Q: What does HSE06 hybrid DFT give for a Zr dopant on a vanadium site in wolframite-type indium orthovanadate (1 in 4)?
A: The a-axis length is 4.797 Å, the unit-cell parameter b is 5.770 Å, the unit-cell parameter c is 5.003 Å, the mean distance between the dopant and its 6 nearest neighbours is 2.090 Å and the relative change in mean atomic volume is 5.726 %.

Task: estimate the HSE06 hybrid DFT result for TiSc2O5 [Cmcm, #63].
Answer: a-axis length 3.864 Å, unit-cell parameter b 10.24 Å, unit-cell parameter c 10.04 Å, D_calc 3.642 g/cm^3, mean NN distance 1.963 Å and minimum interatomic distance 1.847 Å

Task: estimate the r2SCAN meta-GGA result for a Si dopant on a C site (site 1 of 3) in TiHf5C3N3 [P3m1, #156] (1 in 9).
Answer: a-axis length 3.250 Å, unit-cell parameter c 15.82 Å, mean distance between the dopant and its 6 nearest neighbours 2.465 Å and relative change in mean atomic volume 2.978 %

Q: What does r2SCAN meta-GGA give for Ga4NP2Sb [Pmm2, #25]?
A: The a-axis length is 3.808 Å, the unit-cell parameter b is 3.830 Å and the unit-cell parameter c is 10.71 Å.

Q: What does r2SCAN meta-GGA give for an As dopant on a Se site in AuTlSe [C2/m, #12] (1 in 12)?
A: The a-axis length is 10.67 Å, the unit-cell parameter b is 6.785 Å, the unit-cell parameter c is 5.523 Å, the mean distance between the dopant and its 2 nearest neighbours is 2.422 Å and the relative change in mean atomic volume is -0.385 %.

Task: estimate the r2SCAN meta-GGA result for a W dopant on a Ta site in SbTaO4 [Pnna, #52] (1 in 8).
Answer: a-axis length 5.548 Å, unit-cell parameter b 11.89 Å, unit-cell parameter c 4.971 Å, mean distance between the dopant and its 6 nearest neighbours 1.969 Å and relative change in mean atomic volume -0.117 %

Task: estimate the r2SCAN meta-GGA result for a Ga dopant on a Zn site (site 1 of 3) in Zn5MgO6 [P-4m2, #115] (1 in 20).
Answer: a-axis length 3.234 Å, unit-cell parameter c 13.61 Å, mean distance between the dopant and its 4 nearest neighbours 1.880 Å and relative change in mean atomic volume 0.535 %

Task: estimate the r2SCAN meta-GGA result for Pb substituting for Ga in YPt4GaAl2 [R-3m] (1 in 4).
Answer: a-axis length 4.273 Å, unit-cell parameter c 26.23 Å, mean distance between the dopant and its 8 nearest neighbours 2.721 Å and relative change in mean atomic volume 2.156 %

Q: What does r2SCAN meta-GGA give for a Pb dopant on an In site (6-fold site) in In3Pd2 [P-3m1, #164] (11.1% Pb) (remark: doubtful: the k-mesh, or the interpolation on it, may be too coarse)?
A: The a-axis length is 4.600 Å and the unit-cell parameter c is 5.563 Å.

Q: What does r2SCAN meta-GGA give for dichromium carbide (Cr2C) [I4/mcm, #140]?
A: The a-axis length is 4.849 Å, the unit-cell parameter c is 4.529 Å, the D_calc is 7.234 g/cm^3, the mean NN distance is 2.121 Å and the average bond length from Cr to its 4 closest atoms is 2.121 Å.

Task: estimate the r2SCAN meta-GGA result for Pt3TiSi3Ge [Pm, #6].
Answer: a-axis length 5.543 Å, unit-cell parameter b 3.614 Å and unit-cell parameter c 6.269 Å

Task: estimate the r2SCAN meta-GGA result for Ga2In2BAs5 [I-4m2, #119].
Answer: a-axis length 3.965 Å and unit-cell parameter c 29.14 Å

Task: estimate the DFT (PBEsol) result for Zn substituting for Cu in Co4NiCu [P-6] (1 in 6).
Answer: a-axis length 4.262 Å, unit-cell parameter c 4.027 Å, mean distance between the dopant and its 12 nearest neighbours 2.475 Å and relative change in mean atomic volume 0.292 %

Q: What does r2SCAN meta-GGA give for a Pb dopant on a Sb site in VZr6Sb2 [P31m, #157] (1 in 6)?
A: The a-axis length is 7.769 Å, the unit-cell parameter c is 3.788 Å, the mean distance between the dopant and its 9 nearest neighbours is 3.056 Å and the relative change in mean atomic volume is 0.630 %.

Task: estimate the r2SCAN meta-GGA result for a Mo dopant on an Au site in CuAu I (1 in 16).
Answer: a-axis length 2.837 Å, unit-cell parameter c 3.596 Å, mean distance between the dopant and its 12 nearest neighbours 2.708 Å and relative change in mean atomic volume -0.330 %

Q: What does r2SCAN meta-GGA give for Sc substituting for Ti in TiV2MoO6 [R3] (1 in 4) (remark: doubtful)?
A: The a-axis length is 5.059 Å, the unit-cell parameter c is 14.31 Å, the mean distance between the dopant and its 6 nearest neighbours is 2.095 Å and the relative change in mean atomic volume is 0.901 %.

Q: What does HSE06 hybrid DFT give for PdAg2O2 [C2/m, #12]?
A: The a-axis length is 10.02 Å, the unit-cell parameter b is 2.988 Å, the unit-cell parameter c is 5.154 Å, the D_calc is 8.553 g/cm^3, the mean NN distance is 2.113 Å and the lattice angle β of the conventional cell is 116.9 °.

Task: estimate the r2SCAN meta-GGA result for CoTi6Se2 [P-62m, #189].
Answer: a-axis length 6.914 Å, unit-cell parameter c 3.350 Å, D_calc 6.035 g/cm^3, mean NN distance 2.544 Å and minimum interatomic distance 2.388 Å

Task: estimate the DFT (PBEsol) result for FeMnGe [Cmcm, #63].
Answer: a-axis length 4.042 Å, unit-cell parameter b 6.999 Å, unit-cell parameter c 4.951 Å, D_calc 8.698 g/cm^3, mean NN distance 2.381 Å and average bond length from Fe to its 11 closest atoms 2.527 Å

Q: What does r2SCAN meta-GGA give for InCo4S8 [F-43m, #216]?
A: The a-axis length is 9.713 Å.

Q: What does r2SCAN meta-GGA give for GaInCu2Se4 [I-42m, #121]?
A: The a-axis length is 5.712 Å and the unit-cell parameter c is 11.35 Å.

Task: estimate the r2SCAN meta-GGA result for a N dopant on an O site (next to 2 Al and 1 Ru) in AlRuO4 [P21/c, #14] (1 in 24) (remark: doubtful).
Answer: a-axis length 5.342 Å, unit-cell parameter b 4.504 Å, unit-cell parameter c 5.362 Å, mean distance between the dopant and its 3 nearest neighbours 1.959 Å and relative change in mean atomic volume -0.258 %

Q: What does r2SCAN meta-GGA give for GaCo5 [C2/m, #12]?
A: The a-axis length is 7.991 Å, the unit-cell parameter b is 3.549 Å, the unit-cell parameter c is 5.051 Å, the D_calc is 8.922 g/cm^3, the mean NN distance is 2.477 Å and the lattice angle β of the conventional cell is 108.8 °.

Task: estimate the r2SCAN meta-GGA result for a Ni dopant on a Si site (3-fold site) in PtLaSi2 [C2/c, #15] (1 in 16).
Answer: a-axis length 4.360 Å, unit-cell parameter b 16.98 Å, unit-cell parameter c 4.245 Å, mean distance between the dopant and its 3 nearest neighbours 2.436 Å and relative change in mean atomic volume -0.232 %

Task: estimate the r²SCAN+rVV10 result for a Br dopant on a Te site (site 2 of 7) in Ge2Sb4SeTe7 [Pm, #6] (1 in 14).
Answer: a-axis length 7.275 Å, unit-cell parameter b 4.208 Å, unit-cell parameter c 14.25 Å, mean distance between the dopant and its 3 nearest neighbours 3.049 Å and relative change in mean atomic volume 0.314 %

Task: estimate the r2SCAN meta-GGA result for a B dopant on a Be site in BeCN2 [I-42d, #122] (1 in 12).
Answer: a-axis length 7.676 Å, unit-cell parameter c 5.023 Å, mean distance between the dopant and its 4 nearest neighbours 1.577 Å and relative change in mean atomic volume -1.778 %

Q: What does HSE06 hybrid DFT give for SrSiV2O8 [P-3, #147]?
A: The a-axis length is 5.284 Å, the unit-cell parameter c is 6.618 Å, the D_calc is 3.587 g/cm^3, the mean NN distance is 1.767 Å and the minimum interatomic distance is 1.625 Å.

Q: What does HSE06 hybrid DFT give for PbSr4O5 [I4, #79]?
A: The a-axis length is 8.139 Å and the unit-cell parameter c is 5.221 Å.

Task: estimate the r2SCAN meta-GGA result for Li substituting for Mg in MgYAlGe2 [P3m1] (25% Li).
Answer: a-axis length 4.242 Å, unit-cell parameter c 6.903 Å, mean distance between the dopant and its 7 nearest neighbours 2.742 Å and relative change in mean atomic volume -1.170 %

Task: estimate the DFT (PBEsol) result for Ni4Co3Fe [R3m, #160].
Answer: a-axis length 2.449 Å, unit-cell parameter c 48.40 Å, D_calc 9.262 g/cm^3, mean NN distance 2.445 Å and minimum interatomic distance 2.441 Å

Task: estimate the DFT (PBEsol) result for Ni3Pt2Co2 [P-1, #2].
Answer: a-axis length 3.593 Å, unit-cell parameter b 4.432 Å, unit-cell parameter c 5.771 Å, D_calc 13.67 g/cm^3, mean NN distance 2.522 Å and average bond length from Pt to its 12 closest atoms 2.567 Å

Q: What does r²SCAN+D3(BJ) give for 1T-ZrS2 [P-3m1]?
A: The a-axis length is 3.671 Å, the unit-cell parameter c is 5.844 Å, the D_calc is 3.783 g/cm^3, the mean NN distance is 2.563 Å and the average bond length from Zr to its 6 closest atoms is 2.563 Å.
In the lab, it shows a = 3.662 Å (hexagonal) and a density of 3.87 g/cm³ (hexagonal).